Q: What does PBE+D3(BJ) give for TiTaS2Se2 [P3m1, #156]?
A: The near-Fermi-level density of states (DOS, window half-width ≈ 0.2 eV) is 0.518 states/eV per atom.

Task: estimate the DFT-PBEsol result for AlB2-type VB2 (-3% biaxial strain in the (0001) plane, other dimensions held).
Answer: near-Fermi-level density of states (DOS, window half-width ≈ 0.2 eV) 0.381 states/eV per atom, mean Fermi velocity ⟨vF⟩ 5.235 10⁵ m/s, elastic strain energy 38.19 meV/atom and average in-plane stress (tensile positive) -28.55 GPa

Q: What does DFT-r2SCAN give for WTaS4 [P-6m2, #187] (+2% biaxial strain in the (0001) plane)?
A: The near-Fermi-level density of states (DOS, window half-width ≈ 0.2 eV) is 0.397 states/eV per atom.

Task: estimate the DFT-PBEsol result for PtNiGe2 [Pmc21] (-2% uniaxial strain along [001]).
Answer: near-Fermi-level density of states (DOS, window half-width ≈ 0.2 eV) 0.301 states/eV per atom, elastic strain energy 2.829 meV/atom and uniaxial stress σ (positive in tension) -3.013 GPa

Q: What does DFT-r2SCAN give for FeTiSr2O6 [P4/mmm, #123]?
A: The near-Fermi-level density of states (DOS, window half-width ≈ 0.2 eV) is 0.090 states/eV per atom, the spin polarization near the Fermi level is 24.83 % and the maximum spin magnetic moment on a single atom is 2.995 μB.

Q: What does DFT-r2SCAN give for Sn2In4Au3 [P-3m1, #164] (+0.75% uniaxial strain along [0001])?
A: The near-Fermi-level density of states (DOS, window half-width ≈ 0.2 eV) is 0.335 states/eV per atom, the elastic strain energy is 0.215 meV/atom and the uniaxial stress σ (positive in tension) is 0.534 GPa.

Task: estimate the DFT-PBEsol result for HfFe2SrO6 [R32, #155].
Answer: near-Fermi-level density of states (DOS, window half-width ≈ 0.2 eV) 0.419 states/eV per atom, spin polarization near the Fermi level -76.00 % and maximum spin magnetic moment on a single atom 2.586 μB

Q: What does DFT-PBEsol give for ZrTi2VN4 [P2/m, #10] (+1% biaxial strain in the (010) plane)?
A: The near-Fermi-level density of states (DOS, window half-width ≈ 0.2 eV) is 0.447 states/eV per atom, the spin polarization near the Fermi level is 0.41 %, the maximum spin magnetic moment on a single atom is 0.785 μB, the elastic strain energy is 3.221 meV/atom and the average in-plane stress (tensile positive) is 5.521 GPa.

Task: estimate the DFT-PBEsol result for WNb [R-3m, #166].
Answer: near-Fermi-level density of states (DOS, window half-width ≈ 0.2 eV) 1.135 states/eV per atom and relative energy vs. the Cmmm polymorph 482.2 meV/atom

Task: estimate the DFT-PBEsol result for a two-dimensional crystal of TiSSe.
Answer: near-Fermi-level density of states (DOS, window half-width ≈ 0.2 eV) 0.269 states/eV per atom and mean 2D Young's modulus 65.24 N/m

Q: What does DFT-PBE give for ScBi2RuO6 [R3]?
A: The near-Fermi-level density of states (DOS, window half-width ≈ 0.2 eV) is 0.473 states/eV per atom, the spin polarization near the Fermi level is -97.66 % and the maximum spin magnetic moment on a single atom is 0.760 μB.

Task: estimate the WC result for AlTa3 [Pm-3n, #223].
Answer: near-Fermi-level density of states (DOS, window half-width ≈ 0.2 eV) 1.425 states/eV per atom

Q: What does WC give for ZrTaCN [R3m, #160]?
A: The near-Fermi-level density of states (DOS, window half-width ≈ 0.2 eV) is 0.297 states/eV per atom and the mean Fermi velocity ⟨vF⟩ is 7.610 10⁵ m/s.

Q: What does DFT (LDA) give for NiCoGeSi [P21, #4] (-1% biaxial strain in the (010) plane)?
A: The near-Fermi-level density of states (DOS, window half-width ≈ 0.2 eV) is 0.478 states/eV per atom.

Task: estimate the DFT (LDA) result for Ge2SbAuTe5 [P3m1, #156] (+2% biaxial strain in the (0001) plane, other dimensions held).
Answer: near-Fermi-level density of states (DOS, window half-width ≈ 0.2 eV) 0.702 states/eV per atom

Task: estimate the DFT-r2SCAN result for FeMnTi2 [P4/mmm, #123] (remark: doubtful).
Answer: near-Fermi-level density of states (DOS, window half-width ≈ 0.2 eV) 0.576 states/eV per atom, mean Fermi velocity ⟨vF⟩ 3.800 10⁵ m/s, spin polarization near the Fermi level -59.76 % and maximum spin magnetic moment on a single atom 1.478 μB